r2SCAN predicts that a Zn atom (with a share of the trapped electrons; neighbours O at 1.93, 1.95 and 2.01 Å; nearest metal Zn at 2.62 Å; 4.1 Å from the defect) at interstitial H (charge -1; as a hydroxyl; nearest metals Zn at 2.5 Å, Ga at 2.6 Å, Zn at 2.6 Å, Ga at 2.8 Å and In at 2.8 Å) in amorphous InGaZnO4 (cooled at 270 K/ps) (remark: a learned potential made the glass; it may ionize in a larger cell; metals trap two of the electrons, and in HSE06 such forms are almost never as stable as charge +1) has an additional s electron count in the atom's sphere compared with its defect-free value of 0.05.

ωB97M(2) with measured sublimation enthalpies predicts that the reaction Ru(MeCp)2(g) + 31 O3(g) → Ru(s) + 12 CO2(g) + 31 O2(g) + 7 H2O(g) (remark: the same calculation in ωB97M-V missed its lab check) has a ΔHr at 298 K of -123.90 eV.

r2SCAN+rVV10 gives the reaction [C5H7O2]* + MoF6 → F* + [C5H7O2]MoF5* at a full inhibitor layer of acetylacetone (enol) (bound by Hacac → C5H7O2* + H*; 0.7 per nm²) on amorphous SiO2 film surface with an areal OH density of 4.1/nm² (1.45 nm² cell) (remark: not checked against measurements; a product has no bond to the surface, and might desorb; one patch of a glass that a learned potential made; other bonds change too; the slab has a lower form) a reaction energy from the separated reactants to the adsorbed products of -0.89 eV.

HSE06 on r2SCAN geometries (VASP) gives substitutional Zr on the Si site at the (111) extrinsic stacking fault in Si (silicon) (space group Fd-3m, no. 227) (charge 0) (remark: not checked against measurements; a lower structure may be missing) an E_seg at the site nearest the fault plane, negative for binding of -0.521 eV.

ωB97M-V/C-PCM//B3LYP-D4 predicts that the aqueous reaction B(OH)2(NHBH2) + HF → BH2(NH2) + BF(OH)2 (undissociated molecules at 1 mol/L in pure water, no explicit solvent) (remark: ωB97M-V favors borates' fluorination far too much, to judge by measurements) has a reaction Gibbs energy ΔrG at 25 °C of -61.8 kJ/mol.

r2SCAN+rVV10 predicts that a slab model of the orthorhombic Pca21 HfO2 (101) surface (free-standing, 8 cation layers) (polar axis c, with 1 × (3 O replaced by 2 N) on each face per 36 Å² cell, faces named by its polarization as cut) (remark: not checked against measurements; the film left that phase as it relaxed, and what it became depends on the search) has a slab excess energy over the bulk crystal and isolated NH3 and H2O at 0 K, divided by the combined area of both faces of 4.156 J m-2, an E_rel w.r.t. bulk monoclinic P21/c, NH3(g) and H2O(g) at 0 K of 1224.8 meV per cation, a substitution energy relative to the bare film per 3 O replaced with 2 N, with NH3 as reactant and H2O as product (negative if favourable) of 4.057 eV and a difference in vacuum energy level, positively poled face minus negatively poled face of 0.01 eV.

r2SCAN+rVV10 predicts that a full inhibitor layer of benzoic acid (bound by PhCOOH → C7H5O2* + ½ H2) on pristine Mo(110) (1.54 nm² cell, 2.0 molecules per nm²) (remark: this method missed its lab check on layers' densities and losses) has a mean energy of reaction per molecule of -4.71 eV and a re-adsorption reaction energy of the least strongly bound molecule of -5.24 eV.